## wurtzite gallium(III) nitride, pair made of cadmium at the gallium position and zinc at the gallium position, charge 0, spin 1, about C1 symmetry, nucleus: Ga with 4 N at 1.94 to 1.95 Å, 4.77 Å from the atom with the most spin
DD-PBE0 on HSE06 geometries results
remark: the isotropic part lacks core polarization
isotropic hyperfine parameter a(⁶⁹Ga): -34.9 MHz
⁶⁹Ga anisotropic hyperfine parameter b (A∥ = a + 2b): 0.60 MHz

## reaction Rh(CH2CHCHCH2)(Cp)* → Rh(CH2CHCCH2)(Cp)* + H* on Rh(111) precovered with 5.7 NH per nm², slab area 1.57 × 10⁻¹⁴ cm² per cell
RPBE//rev-vdW-DF2 results
TS energy vs. gas-phase reactant: 3.09 eV
change in apparent activation energy relative to the clean surface, both measured from the gas phase: 2.77 eV

## gaseous Cu(nacnac)(N2), name: (N,N'-dimethyl-2,4-pentanediiminato)(dinitrogen)copper
ωB97X-D3(BJ) results
Hirshfeld charge on Cu: 0.38 e
Hirshfeld charge on the N,N'-dimethyl-2,4-pentanediiminato ligand: -0.36 e
Hirshfeld charge on the dinitrogen ligand: -0.02 e

## gaseous Ga(acac), name: (acetylacetonato)gallium
binary-encounter-Bethe (BEB) theory on G0W0 levels//ωB97X-D3(BJ) results
remark: not checked against measurements
total electron impact ionisation cross-section at 70 eV: 18.8 Å²
total electron impact ionisation cross-section at 100 eV: 18.6 Å²
total electron impact ionisation cross-section at 200 eV: 15.2 Å²
total electron impact ionisation cross-section at 500 eV: 9.36 Å²
total electron impact ionisation cross-section at 1000 eV: 5.82 Å²

## SiHBr2* → SiBr2* + H* on the Sc/Si-terminated ScSi(010) surface (lattice constants c < a < b)
harmonic transition-state theory on rev-vdW-DF2 results
remark: this method missed its lab check on barriers; only an estimate, as no saddle converged
log10 of the backward rate constant in site⁻¹ s⁻¹ at 300 °C and unit coverages: 8.8

## 3C-carborundum in F-43m, #216, silicon on the carbon site, 3C polytype, charge +1, spin 1/2, about Cs symmetry, nucleus: C with 4 Si at 1.88 to 1.89 Å, 3.12 Å from the atom with the most spin
HSE06 results
smallest-magnitude principal component of the carbon-13 HFC tensor: 0.58 MHz
intermediate-magnitude principal value of the ¹³C hyperfine tensor: 0.73 MHz
¹³C hyperfine tensor eigenvalue with the largest absolute value: 12.7 MHz
core spin-polarisation contribution to the ¹³C Fermi contact term: -4.47 MHz

## amorphous indium zinc oxide with an atomic In:Zn ratio of 5:1, O atom (bonded to 2 In and 2 Zn; 2.88 Å from the defect) at interstitial H (charge -1; as a hydroxyl; nearest metals Zn at 2.2 Å, In at 2.4 Å, In at 2.5 Å, In at 2.7 Å and In at 3.1 Å)
r2SCAN results
remark: not checked against measurements; a learned potential made the glass; the structure isn't a minimum in HSE06; it may ionize in a larger cell; metals trap two of the electrons, and in HSE06 such forms are almost never as stable as charge +1; includes a lasting rearrangement of the glass; without the cell's charged background, about 0.2 eV higher per unit of positive charge; with the core hole its sign may differ
initial-state O 1s core-level binding energy shift relative to the O average in the defect-free film: 0.36 eV
initial-state O 1s core-level binding energy shift relative to the same atom in the defect-free structure: 0.24 eV

## diamond (carbon), selenium on a lattice site, charge +1, spin 1/2, about Cs symmetry, nucleus: C with 3 C at 1.52 to 1.53 Å and 1 Se at 1.84 Å, 1.84 Å from the atom with the most spin
HSE06 results
smallest-magnitude principal component of the carbon-13 HFC tensor: 68.4 MHz
intermediate-magnitude principal value of the ¹³C hyperfine tensor: 68.4 MHz
¹³C hyperfine tensor eigenvalue with the largest absolute value: 78.3 MHz
core spin-polarisation contribution to the ¹³C Fermi contact term: -1.91 MHz

## zinc-blende ZnS(110), with one H2S for each top Zn, a third of them split into SH and H, band of the S-H stretch of weakly hydrogen-bonded SH bonded to three Zn (2 modes per cell), 1.2 nm² cell
r2SCAN+rVV10 results
lowest harmonic normal-mode frequency within the band: 2553 cm^-1
harmonic wavenumber of the highest mode in the band: 2586 cm^-1
ω_harm for an E-field along the surface normal: 2572 cm^-1
ν̃_harm for in-plane polarised light: 2566 cm^-1

## BAs (F-43m) at 3.12% O occupancy of the As site (1.1×10²¹ O atoms per cm³), periodic dopants (q = 0, site sym. mm2), undoped r2SCAN cell, w/o SOC
HSE06 on r2SCAN geometries results
remark: not checked against measurements; another form is close in energy, and other methods may prefer it
computed VBM-referenced mean energy of the in-gap impurity band (IB) for minority spin: 1.62 eV
computed bottom of the in-gap minority-spin impurity band, measured from the valence band maximum: 1.28 eV
computed energy above Ev of the top of the minority-spin impurity band in the band gap: 1.69 eV
band filling of the minority-spin impurity states in the gap: 0.0 %
degree of localisation on O of the minority-spin impurity band in the gap: 5 %
total projected weight on O's neighbors of the in-gap impurity states in the minority spin channel: 43 %

## cubic titanium monocarbide (TiC) in Fm-3m, #225, iridium diffusion via vacancies, on the Ti sublattice, in a pair with one Ti vacancy
PBEsol on r2SCAN geometries results
remark: not checked against measurements
impurity–vacancy binding energy (positive if attractive): 0.86 eV

## pristine Mo(110) slab, band of the bend of CH bonded to two C and Co (mixed with the C-C stretch of CH bonded to two C and Co; the highest in wavenumber of 6 such; 2 modes per cell) at the reacting site after the step CoCp(CO)2 → Co(C5H5)(CO)* + CO*, computational cell 1.1 nm² in area
rev-vdW-DF2 results
remark: such values missed their lab check in r2SCAN+rVV10; the product may have lower forms
intensity-weighted ⟨ν̃_harm⟩: 1394 cm^-1